First-principles data

Formula & Case & Method & Remark & Result \\
\hline
α-cristobalite SiO2(101) with 4.9 single silanols per nm² & N atom (in C12H29HfN3; bonded to 2 C and Hf; N-C 1.46 Å, N-Hf 2.02 Å; one of 2 alike) of the adsorbed product of the step O-Hf(NEt2)3* + H → O-Hf(NEt2)2(NEtCHMe)* + H2 (earlier: Hf(NEt2)4 binds at O-H and loses NEt2 as HNEt2), coverage 0.61 per nm² & HSE06 ΔSCF on r2SCAN+rVV10 geometries & its lab check passed, but had no case like this; the product may have lower forms & N 1s binding energy (referenced to the vacuum level of the adsorbate-free surface, calibrated to one measured line) 402.70 eV \\
bare β-Si3N4(10-10) & surface N atom (bonded to 2 Si; level with the surface's top heavy atom; one of 6 alike) & HSE06 ΔSCF on r2SCAN+rVV10 geometries & its lab check passed, but had no case like this & EB(N 1s) (E_vac = 0, calibrated to one experimental line) 400.94 eV; N 1s CLS relative to the substrate component -2.64 eV \\
adsorbate-free Ru (0001) facet & N atom (in C2H6N; bonded to 2 C, and to 2 Ru of the surface) of the adsorbed product of the step SiMe3(NMe2) → SiMe3* + NMe2*, adsorption density 0.99 nm⁻² & r2SCAN ΔSCF on r2SCAN+rVV10 geometries & its lab check passed, but had no case like this; the product may have lower forms & N 1s core-electron binding energy (CEBE) from EF on a scale anchored to one measured line 398.38 eV \\
amorphous Al2O3 with 7.2 OH per nm² & N atom (bonded to 2 C and Si, and to Al of the surface) of intact adsorbed SiMe2(NMe2)2, coverage 0.90 per nm² & r2SCAN ΔSCF on r2SCAN+rVV10 geometries & its lab check passed, but had no case like this; one small patch, and a learned potential made the glass; the surface is metastable, as it has a lower form & N 1s binding energy (referenced to the vacuum level of the adsorbate-free surface, calibrated to one measured line) 405.06 eV \\
OH-terminated m-HfO2(-111) (terminal OH: 2.3 nm⁻², bridging OH: 2.3 nm⁻²) & N atom (bonded to 2 C and Hf; accepting an H bond from O) of intact adsorbed Hf(NEtMe)4, adsorption density 0.76 nm⁻² & PBEsol ΔSCF on r2SCAN+rVV10 geometries & its lab check passed, but had no case like this & N 1s binding energy (referenced to the vacuum level of the adsorbate-free surface, calibrated to one measured line) 402.76 eV \\
hydroxylated m-ZrO2(-111) slab with 4.5 bridge-bonded OH per nm² of surface & N atom (in C6H4N3; bonded to 2 N, and to Zr of the surface) of reacted benzotriazole (split into C6H4N3 (on Zr) and H (on O)), adsorption density 0.75 nm⁻² & HSE06 ΔSCF on r2SCAN+rVV10 geometries & its lab check passed, but had no case like this; other products may be lower & N 1s binding energy (referenced to the vacuum level of the adsorbate-free surface, calibrated to one measured line) 405.16 eV \\
TiN(111), with a full layer of O in the places of the next N, and H on one O in three & N atom (in C7H18NSi, which has no bond to the surface; bonded to H, 2 C and Si; donating an H bond to O) of reacted trimethyl(pyrrolidino)silane (turned into C7H18NSi (with H from the slab, with no bond to the surface)), coverage 1.08 per nm² & PBEsol ΔSCF on r2SCAN+rVV10 geometries & its lab check passed, but had no case like this; an idealized termination; other products may be lower; the hole is probably overscreened in this small cell; a charge-transfer final state, so the main line may lie higher & N 1s core-electron binding energy (CEBE) from EF on a scale anchored to one measured line 401.82 eV; N 1s CLS relative to the substrate component 4.39 eV \\